Computed values

With r2SCAN + T-matrix and Boltzmann transport, we obtain for Sb(Al) in zinc-blende AlP [F-43m] (charge state q = 0) (remark: this method missed its lab check) a threshold defect concentration (10% decrease in lattice thermal conductivity κ_lat, 300 K) of 1.5e+18 cm^-3 and a threshold defect concentration (50% decrease in lattice thermal conductivity κ_lat, 300 K) of 2.8e+19 cm^-3. With HSE06 (partly with r2SCAN force constants) + T-matrix and Boltzmann transport, we obtain for Mg(C) in cubic diamond (C) (+1 charge state with 3 unpaired e⁻, excluding scattering by free carriers) (remark: the same calculation in r2SCAN missed its lab check on dopants that give free carriers; leaves out scattering by the defect's spin or reorientation; from a small supercell, whose images affect the defect strongly) a threshold defect concentration (10% decrease in lattice thermal conductivity κ_lat, 300 K) of 1.6e+18 cm^-3 and a threshold defect concentration (50% decrease in lattice thermal conductivity κ_lat, 300 K) of 2.4e+19 cm^-3. With HSE06 (partly with r2SCAN force constants) + T-matrix and Boltzmann transport, we obtain for Ir(Ga) in wurtzite GaN [P6₃mc] (direction-averaged, defect charge +2, carrier-phonon scattering not included) (remark: the same calculation in r2SCAN missed its lab check on dopants that give free carriers; the defect's scattering is probably a little low; from a small supercell, whose images affect the defect strongly) a threshold defect concentration (10% decrease in lattice thermal conductivity κ_lat, 300 K) of 2.5e+18 cm^-3 and a threshold defect concentration (50% decrease in lattice thermal conductivity κ_lat, 300 K) of 4.5e+19 cm^-3. Calculations on Cu on C's site in 4H-SiC [P63mc] (4H polytype, quasi-cubic (k) C site, neutral, 3 unpaired electrons, averaged over directions) with r2SCAN + T-matrix and Boltzmann transport (remark: this method missed its lab check; leaves out scattering by the defect's spin or reorientation) yield a threshold defect concentration (10% decrease in lattice thermal conductivity κ_lat, 300 K) of 1.6e+18 cm^-3 and a threshold defect concentration (50% decrease in lattice thermal conductivity κ_lat, 300 K) of 5.2e+19 cm^-3. With PBEsol (partly with r2SCAN force constants) + T-matrix and Boltzmann transport, we obtain for Er on Si's site in β-Si3N4 [P63/m] (charge -1, no free-carrier scattering, averaged over directions) (remark: the same calculation in r2SCAN missed its lab check on dopants that give free carriers; the defect's scattering is probably a little low; this method makes the pure crystal's conductivity far too high; a defect's relative effect may be much too large) a threshold defect concentration (10% decrease in lattice thermal conductivity κ_lat, 300 K) of 1.6e+18 cm^-3 and a threshold defect concentration (50% decrease in lattice thermal conductivity κ_lat, 300 K) of 2.4e+19 cm^-3. With HSE06 (partly with r2SCAN force constants) + T-matrix and Boltzmann transport, we obtain for interstitial F in wurtzite BeO [P63mc] (charge -1, no free-carrier scattering, averaged over directions) (remark: the same calculation in r2SCAN missed its lab check on dopants that give free carriers; the defect's scattering is probably a little low) a threshold defect concentration (10% decrease in lattice thermal conductivity κ_lat, 300 K) of 4.8e+18 cm^-3 and a threshold defect concentration (50% decrease in lattice thermal conductivity κ_lat, 300 K) of 5.7e+19 cm^-3. Calculations on Au(Al) in wurtzite AlN (direction-averaged, defect charge -2, carrier-phonon scattering not included) with PBEsol (partly with r2SCAN force constants) + T-matrix and Boltzmann transport (remark: the same calculation in r2SCAN missed its lab check on dopants that give free carriers; the defect's scattering is probably a little low; may not be converged in the phonon mesh; from a small supercell, whose images affect the defect strongly; rough, as an atom is too loosely held to be harmonic) yield a threshold defect concentration (10% decrease in lattice thermal conductivity κ_lat, 300 K) of 3.2e+18 cm^-3 and a threshold defect concentration (50% decrease in lattice thermal conductivity κ_lat, 300 K) of 4.8e+19 cm^-3. With PBEsol (partly with r2SCAN force constants) + T-matrix and Boltzmann transport, we obtain for B(Ga) in cubic GaP (charge state q = 0) (remark: the same calculation in r2SCAN missed its lab check) a threshold defect concentration (10% decrease in lattice thermal conductivity κ_lat, 300 K) of 1.1e+19 cm^-3 and a threshold defect concentration (50% decrease in lattice thermal conductivity κ_lat, 300 K) of 1.4e+20 cm^-3. With r2SCAN + T-matrix and Boltzmann transport, we obtain for Ru(Al) in α-Al₂O₃ [R-3c] (direction-averaged, defect charge -1, carrier-phonon scattering not included) (remark: this method missed its lab check on dopants that give free carriers; the defect's scattering is probably a little low) a threshold defect concentration (10% decrease in lattice thermal conductivity κ_lat, 300 K) of 2.6e+19 cm^-3 and a threshold defect concentration (50% decrease in lattice thermal conductivity κ_lat, 300 K) of 4.5e+20 cm^-3. Calculations on Mg(Ga) in corundum-type Ga₂O₃ (direction-averaged, defect charge -1, carrier-phonon scattering not included) with HSE06 (partly with r2SCAN force constants) + T-matrix and Boltzmann transport (remark: the same calculation in r2SCAN missed its lab check on dopants that give free carriers; the defect's scattering is probably a little low) yield a threshold defect concentration (10% decrease in lattice thermal conductivity κ_lat, 300 K) of 4.2e+20 cm^-3. With r2SCAN + T-matrix and Boltzmann transport, we obtain for Ni(Sn) in rutile SnO₂ [P4₂/mnm] (direction-averaged value for charge-neutral defects) (remark: this method missed its lab check) a threshold defect concentration (10% decrease in lattice thermal conductivity κ_lat, 300 K) of 4.8e+19 cm^-3 and a threshold defect concentration (50% decrease in lattice thermal conductivity κ_lat, 300 K) of 8e+20 cm^-3. Calculations on Cr on Si's site in zinc-blende GeSi [F-43m] (ordered model, neutral, 2 unpaired electrons) with r2SCAN + T-matrix and Boltzmann transport (remark: this method missed its lab check; leaves out scattering by the defect's spin or reorientation; the real, disordered material conducts heat much less well) yield a threshold defect concentration (10% decrease in lattice thermal conductivity κ_lat, 300 K) of 3e+18 cm^-3 and a threshold defect concentration (50% decrease in lattice thermal conductivity κ_lat, 300 K) of 5.2e+19 cm^-3. Calculations on interstitial Ni in cubic BAs [F-43m] (neutral) with r2SCAN + T-matrix and Boltzmann transport (remark: this method missed its lab check; rough, as an atom is too loosely held to be harmonic) yield a threshold defect concentration (10% decrease in lattice thermal conductivity κ_lat, 300 K) of 1.3e+18 cm^-3 and a threshold defect concentration (50% decrease in lattice thermal conductivity κ_lat, 300 K) of 1.4e+19 cm^-3. With HSE06 (partly with r2SCAN force constants) + T-matrix and Boltzmann transport, we obtain for Zn(Al) in cubic AlSb (defect charge -1, carrier-phonon scattering not included) (remark: the same calculation in r2SCAN missed its lab check on dopants that give free carriers; the defect's scattering is probably a little low) a threshold defect concentration (10% decrease in lattice thermal conductivity κ_lat, 300 K) of 1.2e+19 cm^-3 and a threshold defect concentration (50% decrease in lattice thermal conductivity κ_lat, 300 K) of 1.9e+20 cm^-3. Calculations on C(Ga) in zinc-blende GaAs (uncharged, spin magnetic moment 1 μB) with PBEsol (partly with r2SCAN force constants) + T-matrix and Boltzmann transport (remark: the same calculation in r2SCAN missed its lab check; leaves out scattering by the defect's spin or reorientation; the change in the bonds probably reaches beyond the atoms calculated; from a small supercell, whose images affect the defect strongly) yield a threshold defect concentration (10% decrease in lattice thermal conductivity κ_lat, 300 K) of 2.4e+19 cm^-3 and a threshold defect concentration (50% decrease in lattice thermal conductivity κ_lat, 300 K) of 3.7e+20 cm^-3. Calculations on C(In) in zinc-blende InP [F-43m] (defect charge +1, carrier-phonon scattering not included) with PBEsol (partly with r2SCAN force constants) + T-matrix and Boltzmann transport (remark: the same calculation in r2SCAN missed its lab check on dopants that give free carriers; the defect's scattering is probably a little low) yield a threshold defect concentration (10% decrease in lattice thermal conductivity κ_lat, 300 K) of 4e+18 cm^-3 and a threshold defect concentration (50% decrease in lattice thermal conductivity κ_lat, 300 K) of 6e+19 cm^-3. Calculations on Cl(O) in bixbyite In₂O₃ [Ia-3] (defect charge +1, carrier-phonon scattering not included) with PBEsol (partly with r2SCAN force constants) + T-matrix and Boltzmann transport (remark: the same calculation in r2SCAN missed its lab check on dopants that give free carriers; the defect's scattering is probably a little low) yield a threshold defect concentration (10% decrease in lattice thermal conductivity κ_lat, 300 K) of 9.5e+19 cm^-3. With HSE06 (partly with r2SCAN force constants) + T-matrix and Boltzmann transport, we obtain for O(N) in c-BN (defect charge +1, carrier-phonon scattering not included) (remark: the same calculation in r2SCAN missed its lab check on dopants that give free carriers; the defect's scattering is probably a little low) a threshold defect concentration (10% decrease in lattice thermal conductivity κ_lat, 300 K) of 4e+19 cm^-3 and a threshold defect concentration (50% decrease in lattice thermal conductivity κ_lat, 300 K) of 8.4e+20 cm^-3. Calculations on zinc vacancies in GaInZnO₄ [R3m] (modeled as ordered, net charge -2 per defect, ignoring phonon scattering by free carriers, mean over all directions) with PBEsol (partly with r2SCAN force constants) + T-matrix and Boltzmann transport (remark: the same calculation in r2SCAN missed its lab check on dopants that give free carriers; the defect's scattering is probably a little low; the real, disordered material conducts heat much less well; a lower structure may have been missed; this charge state may not be the stable one) yield a threshold defect concentration (10% decrease in lattice thermal conductivity κ_lat, 300 K) of 2.6e+19 cm^-3 and a threshold defect concentration (50% decrease in lattice thermal conductivity κ_lat, 300 K) of 4.7e+20 cm^-3. Calculations on W on B's site in zinc-blende BP [F-43m] (charge +1, 2 unpaired electrons, no free-carrier scattering) with PBEsol (partly with r2SCAN force constants) + T-matrix and Boltzmann transport (remark: the same calculation in r2SCAN missed its lab check on dopants that give free carriers; leaves out scattering by the defect's spin or reorientation; from a small supercell, whose images affect the defect strongly) yield a threshold defect concentration (10% decrease in lattice thermal conductivity κ_lat, 300 K) of 1.1e+18 cm^-3 and a threshold defect concentration (50% decrease in lattice thermal conductivity κ_lat, 300 K) of 1.8e+19 cm^-3. With r2SCAN + T-matrix and Boltzmann transport, we obtain for P(O) in wurtzite ZnO (neutral spin-1/2 center, direction-averaged) (remark: this method missed its lab check; leaves out scattering by the defect's spin or reorientation; the change in the bonds probably reaches beyond the atoms calculated) a threshold defect concentration (10% decrease in lattice thermal conductivity κ_lat, 300 K) of 1.1e+19 cm^-3 and a threshold defect concentration (50% decrease in lattice thermal conductivity κ_lat, 300 K) of 1.7e+20 cm^-3. With r2SCAN + T-matrix and Boltzmann transport, we obtain for Ge on In's site in wurtzite InN [P63mc] (charge +1, no free-carrier scattering, averaged over directions) (remark: this method missed its lab check on dopants that give free carriers; the defect's scattering is probably a little low) a threshold defect concentration (10% decrease in lattice thermal conductivity κ_lat, 300 K) of 8.4e+18 cm^-3 and a threshold defect concentration (50% decrease in lattice thermal conductivity κ_lat, 300 K) of 1.7e+20 cm^-3. Calculations on O(Si) in diamond cubic Si [Fd-3m] (charge state 0, optimized geometry with off-center O, similar to an interstitial-vacancy complex) with r2SCAN + T-matrix and Boltzmann transport (remark: this method missed its lab check) yield a threshold defect concentration (10% decrease in lattice thermal conductivity κ_lat, 300 K) of 2e+18 cm^-3 and a threshold defect concentration (50% decrease in lattice thermal conductivity κ_lat, 300 K) of 3.3e+19 cm^-3. Calculations on Y(Hf) in monoclinic HfO₂ [P2₁/c] (direction-averaged, defect charge -1, carrier-phonon scattering not included) with HSE06 (partly with r2SCAN force constants) + T-matrix and Boltzmann transport (remark: the same calculation in r2SCAN missed its lab check on dopants that give free carriers; the defect's scattering is probably a little low; the host's anharmonic force constants fit less well than usual) yield a threshold defect concentration (10% decrease in lattice thermal conductivity κ_lat, 300 K) of 1.8e+20 cm^-3.